Computed values

Formula	Symmetry	Case	Theory	Remark	Result
a-SiC:H with 42 at.% H (modeled as Si₄₀C₄₄H₆₀)	-	reaction Si-C + H2O → Si-OH + H-C of one molecule with one Si-C bond, Si–C 1.86 Å, one bond taken as typical, target Si linked to 1 H and 3 C, outgoing C linked to 4 Si at 95°/104°/109° to the bond	r2SCAN on r2SCAN+rVV10 geometries	not checked against measurements; the glass is a bond-switching model	energy of the pre-reaction complex relative to the gas-phase molecule and the bare glass -0.07 eV
homogeneous gas reaction in which IrCl₃ oxidatively adds NH₃ to afford IrH(NH₂)Cl₃	-	-	CCSD(T)//ωB97X-D3(BJ)	the same calculation in ωB97M-V missed its lab check on transition metals' reaction enthalpies; a ground state's spin is unsure; strong spin-orbit coupling is left out	enthalpy change from reactants to products at 298 K -64.7 kJ/mol
a free-standing (-111) film of 6 cation layers cut from monoclinic (P21/c) HfO2	-	bare, doped with 1 Ba for Hf and 1 O vacancy per 44 Å² cell, dopants in the outermost cation layer	r2SCAN+rVV10	not checked against measurements; the k-mesh can miss a band edge	ionisation potential of the dopant-side surface 4.93 eV; ionisation potential of the surface furthest from the dopants 6.85 eV; depth of the conduction band minimum below the vacuum level of the face near the dopants 0.80 eV; depth of the conduction band minimum below the vacuum level of the far face 2.71 eV; calculated band-gap energy (counting any surface states) 4.13 eV
a-Al₂O₃ (7.2 OH/nm²)	-	reaction O-H* + SiH3Cl → O-SiH2Cl* + H2, surface cell area 1.11 nm²	rev-vdW-DF2//r2SCAN+rVV10	not checked against measurements; one patch of a glass that a learned potential made; other bonds change too; the slab has a lower form	reaction energy from the separated reactants to the adsorbed products -1.11 eV; reaction energy from the separated reactants to the separated products -1.08 eV; product desorption energy 0.03 eV
amorphous HfO2 with 6.7 OH per nm²	-	butanal adsorbed, 1.19 nm² cell, gas at 10 Pa	transition-state theory on ωB97M-V//r2SCAN+rVV10	not checked against measurements; one patch of a glass that a learned potential made	log10(equilibrium coverage) of the molecularly adsorbed species at 250 °C, as a fraction of sites and with reactions neglected -2.1
a-In–Ga–Zn–O with cation ratio In:Ga:Zn = 2:2:1	-	H atom (neighbours In at 1.86 Å (which has 5 O), In at 2.00 Å (5 O); nearest O at 2.58 and 2.60 Å) at interstitial H (charge -1; as H on metal; nearest metals In at 1.9 Å, In at 2.0 Å, Ga at 2.6 Å, Ga at 3.1 Å and In at 3.1 Å)	HSE06 on r2SCAN geometries	such values missed their lab check, which had only other elements; a learned potential made the glass; usually not the lowest form at this charge	C_Q (e²qQ/h) of ²H 0.065 MHz; EFG tensor asymmetry 0.06
Ir(111)-(2×2) with 0.25 ML of O in fcc sites	-	Cl atom (bonded to Ta; Cl-Ta 2.34 Å) of intact adsorbed TaCl5, surface concentration Γ = 0.98 nm⁻²	r2SCAN ΔSCF on r2SCAN+rVV10 geometries	not checked against measurements; at best metastable, as a reacted form is lower; a bond of the surface opens	Cl 2p3/2 CLS w.r.t. Ta-bound Cl in TaCl₅(g) (heavy-neighbour distance 2.27 Å, adsorbate-free surface WF added) -3.07 eV; initial-state part of the Cl 2p3/2 shift (relative to Cl bonded to Ta in gaseous TaCl5, 2.27 Å from its heavy neighbour, after adding the adsorbate-free surface's work function) -1.42 eV; final-state (screening) part of the Cl 2p3/2 shift (relative to Cl bonded to Ta in gaseous TaCl5, 2.27 Å from its heavy neighbour, after adding the adsorbate-free surface's work function) -1.65 eV
α-quartz SiO₂	#154	(Ge_Si + As_Si) complex, charge 0, spin 1/2, about C1 symmetry, nucleus: Ge with 4 O at 1.71 to 1.75 Å, part of the defect, 3.0 Å from the atom with the most spin	r2SCAN on HSE06 geometries	this charge is never the stable one; the isotropic part lacks core polarization	⁷³Ge Fermi contact hyperfine interaction 8.67 MHz; anisotropic ⁷³Ge hyperfine coupling constant b (A∥ = a + 2b) 0.36 MHz
hydroxylated monoclinic ZrO2(-111), with 4.5 bridging OH per nm²	-	O atom (bonded to H and C; donating an H bond to O) of intact adsorbed acetic acid, coverage 0.75 per nm²	HSE06 ΔSCF on r2SCAN+rVV10 geometries	its lab check passed, but had no case like this; at best metastable, as a reacted form is lower; a bond of the surface opens	O 1s XPS peak position on a binding-energy scale zeroed at the adsorbate-free surface's vacuum level and calibrated with one measured line 537.61 eV; oxygen 1s core-electron binding energy shift (ΔCEBE) from the same level in the substrate 2.97 eV
bare (111)-oriented copper surface	-	ordered monolayer of the phosphonic acid C12H27O3P (R-PO(OH)2 → RPO3* + H2, R = dodecyl)	rev-vdW-DF2	not checked against measurements; a small difference, which magnifies errors	differential reaction energy per molecule from 3.64 to 4.55 molecules/nm² (negative = favorable) -3.0 eV
intermediate of the gas-phase abstraction NiCl2 + SiH3 → NiCl + SiH3Cl	-	doublet, with both the old and the new bonds	r2SCAN-D4//ωB97X-D3(BJ)	not checked against measurements	relative enthalpy at 298 K (vs. separated reactants) -161.6 kJ/mol
hexagonal GaN	-	W_Ga, overall spin moment 1 μB when the defect charge is +2, 2 μB when it is +1	HISS	-	generalised configuration coordinate offset ΔQ between the +2 and +1 charge states 1.34 amu^½ Å; maximum atomic displacement between charge states +2 and +1 0.09 Å
one Ta atom on a free-standing trigonal-prismatic (1H) MoSe₂ monolayer lacking one Se atom in the upper face and the Se atom directly beneath it	-	-	r2SCAN+rVV10	not checked against measurements; leaving the opening costs more	ΔE‡ for passage through the sheet, relative to the landing site 1.99 eV
gas-phase dissociative ionization e⁻ + GaH(OtBu) → GaH + OtBu⁺ (rearranged) + 2 e⁻	-	-	B2GP-PLYP-D3(BJ)//ωB97X-D3(BJ)	not checked against measurements	reaction threshold energy from thermochemistry at 0 K 8.37 eV
Σ57 [-111](871) symmetric tilt GB in body-centered cubic tantalum	-	-	r2SCAN meta-GGA	not checked against measurements	work of separation of the perfect crystal along the grain boundary planes 5.38 J m⁻²
an O vacancy near the interface of amorphous Al2O3 on β-Ga2O3(-201)	-	5.0 Å into the amorphous Al2O3 from interface 1, total charge +1, reaction: H in the O vacancy → the vacancy + H on a nearby anion	r2SCAN + transition-state theory with a kT/h prefactor	one path at one site in one model; not checked against measurements	log10 of the ZPE-corrected reverse rate constant in s⁻¹ at 125 °C 8.4; log10 of the ZPE-corrected reverse rate constant in s⁻¹ at 400 °C 10.5
polar orthorhombic (Pca21) ZrO2 with Y on 12.5% of the cation sites and compensating vacancies on 3.12% of the O sites, with the dopants filling adjacent cation planes in turn, normal to the polar phase's b axis	-	stress-free, Zr28Y4O62 cell, single domain, axis 1 the long one and 3 along the polarization as counted from fluorite	DFT-LDA	not checked against measurements; the polar phase is strongly distorted	piezoelectric stress constant e31 3.77 C/m²; piezoelectric stress constant e32 0.10 C/m²; piezoelectric stress constant e15 0.57 C/m²; piezoelectric stress constant e24 1.20 C/m²
gas-phase dissociation InMe(NH2)2 → In(NH2)2 + CH3	-	-	ωB97M-V//ωB97X-D3(BJ)	not checked against measurements	bond dissociation energy at 0 K 2.78 eV
the aqueous cleavage of the B-O bond of [B(OH)2F-OSiH3]⁻ (a cluster model of borosilicate glass) by acid hydrolysis with H3O⁺	-	3 further explicit waters, etchant at 1 mol/L, dissociative path	DLPNO-CCSD(T)/CBS//B3LYP-D4 plus ωB97M-V/SMD solvation	this method missed its lab check; the change with temperature is unreliable	per-bond log10 TST rate (rate in s⁻¹) for 1 M etchant at T = 80 °C 7.8; per-bond log10 TST rate (rate in s⁻¹) for 1 M etchant at T = 160 °C 7.2
Si/C co-substituted wurtzite AlN (2.08% of cation sites Si, 2.08% of anion sites C)	-	0 GPa, Al₄₇SiCN₄₇ quasirandom supercell, single configuration	r2SCAN+rVV10	-	effective coordination number of Al 4.0; average bond length of Al 1.891 Å; effective coordination number of Si 4.0; average bond length of Si 1.799 Å; effective coordination number of N 4.0; average bond length of N 1.888 Å
polar orthorhombic (Pca21) HfO₂ with Ti on 6.25% of the cation sites	-	(111) thin film, in-plane biaxial strain -1%, one Hf₃₀Ti₂O₆₄ quasirandom supercell, homogeneous ferroelectric switching along the Pbcm path in which O²⁻ penetrates the cation planes	DFT (PBEsol)	not checked against measurements	polarization switching barrier 146.2 meV per formula unit; energy difference between the reversed and initial states at fixed dopant positions -1.5 meV per formula unit; half of the polarisation reversal 2P_s along the c-axis 67.0 μC/cm2
a-In–Ga–Zn–O with cation ratio In:Ga:Zn = 1:3:2	-	Ga atom (neighbours O at 1.81, 1.84 and 1.88 Å; nearest metal Zn at 2.93 Å; 1.62 Å from the defect) with the most spin in its sphere at an O vacancy (charge +1; the missing O was bonded to 1 In, 1 Ga and 2 Zn; nearest metals Ga at 1.6 Å, Zn at 1.8 Å, In at 2.6 Å, Zn at 2.8 Å and Ga at 3.4 Å)	r2SCAN meta-GGA	a learned potential made the glass; this form is never the stable one in HSE06	s-like net spin within the atom's PAW radius 0.108 electrons; p contribution to the atom's net spin in its projector augmented-wave (PAW) sphere 0.114 electrons; d component of the site-projected spin magnetisation (PAW sphere) 0.004 electrons
atomic H coadsorbed with 8.9 preadsorbed Cl atoms per nm² on Mo(110)	-	supercell area of 1.12 nm²	RPBE//rev-vdW-DF2	the same calculation in rev-vdW-DF2 missed its lab check on clean surfaces; the layer rearranges into a higher form than its reference, and a lower one may exist	formation energy relative to H₂(g) 0.04 eV; shift in adsorption energy vs. the clean surface (positive if weaker) 0.62 eV
Te–Pb pair (neutral atoms, isolated)	-	lowest electronic state found, relative to the separated-atom limit	scalar-relativistic r2SCAN	not checked against measurements	two-body interaction energy at 0.9 Å separation 590.0 eV; two-body interaction energy at 1 Å separation 374.3 eV; two-body interaction energy at 1.1 Å separation 239.3 eV
the reaction (Cp)* → cyclo[CCHCHCHCH]* + H* on Si-terminated C54-TiSi2(111)	-	-	rev-vdW-DF2	this method missed its lab check; the surface itself rearranges	activation energy from the adsorbed reactant 1.07 eV
Σ7 (111) twist grain boundary in diamond-cubic C	-	-	DFT (PBEsol)	not checked against measurements; the cut leaves faces that lie above the crystal's plain ones	work of separation 9.04 J m⁻²
cubic Y2O3	Ia-3	vacancy of Y, charge +2, spin 3/2, on the Y site with 6 O at a mean 2.28 Å, about C2 symmetry, nucleus: O with 1 O at 1.32 Å and 2 Y at 2.57 to 2.62 Å, 3.67 Å from the atom with the most spin, mean of 2 alike	r2SCAN on HSE06 geometries	the state is in doubt; the ground state is unsure; in a test radical the isotropic part was over 25% off the all-electron value	¹⁷O A_iso -22.8 MHz; electron–nuclear dipolar coupling constant T for ¹⁷O (A∥ = A_iso + 2T) -27.4 MHz
periclase (MgO)	-	(Hᵢ + V_Mg) complex, most stable configuration of each charge state	DD-r2SCAN	the supercell may bias an open shell's anisotropy; not checked against measurements	lowest principal elastic dipole moment at charge 0 (positive sign: defect expands the lattice) -1.3 eV; median of the three elastic dipole tensor eigenvalues for the defect with charge 0 (positive when the crystal tends to expand) 4.3 eV; highest principal component of the elastic dipole tensor, P_max (charge state 0, positive for expansion of the host) 4.3 eV
one Ti atom on a free-standing trigonal-prismatic (1H) MoSe₂ monolayer lacking one Se atom in the upper face and the Se atom directly beneath it	-	-	HSE06+rVV10 on r2SCAN+rVV10 geometries	the same calculation in r2SCAN+rVV10 missed its lab check	E_ads at the most favorable site, referenced to the isolated atom, positive for binding 4.74 eV; transition-state energy for penetration relative to the free atom -2.46 eV; energy at the global minimum site vs. adatom on the pristine sheet -2.89 eV; transition-state energy for passing through the sheet, relative to an adatom on the pristine sheet -0.60 eV
amorphous In-Zn oxide (In:Zn = 1:5)	-	Zn atom (bonded to 4 O; 3.22 Å from the defect) at interstitial H (charge -1; as a hydroxyl; nearest metals Zn at 2.4 Å, Zn at 2.4 Å, Zn at 2.6 Å, Zn at 2.8 Å and Zn at 2.9 Å)	r2SCAN meta-GGA	such values missed their lab check; a learned potential made the glass; it may ionize in a larger cell; metals trap two of the electrons, and in HSE06 such forms are almost never as stable as charge +1; includes a lasting rearrangement of the glass	⁶⁷Zn C_Q 28.0 MHz; EFG tensor asymmetry 0.86
the aqueous cleavage of the Si-N bond of Si(NH2)2-NH in the ring Si(NH2)2NH(SiH2NH) (a cluster model of silicon nitride) by water (helped by H3PO4)	-	3 further explicit waters, etchant at 1 mol/L, associative path	ωB97M-V/SMD//B3LYP-D4	this method missed its lab check	E_elec(PC) rel. to isolated reactants -239.7 kJ/mol
tetragonal SrTiO3	I4/mcm	Al on Ti's site, charge 0, spin 1/2, about C1 symmetry, nucleus: O with 2 Ti at 1.91 to 2.04 Å and 2 Sr at 2.65 to 2.73 Å, 2.72 Å from the atom with the most spin	DD-PBE0 on HSE06 geometries	this charge is never the stable one; some of the distortion may be the host's own	¹⁷O A_iso -6.86 MHz; electron–nuclear dipolar coupling constant T for ¹⁷O (A∥ = A_iso + 2T) -10.6 MHz; ¹⁷O nuclear quadrupole coupling e²Qq/h -1.45 MHz; atomic spin population (Voronoi partitioning) 0.063 electrons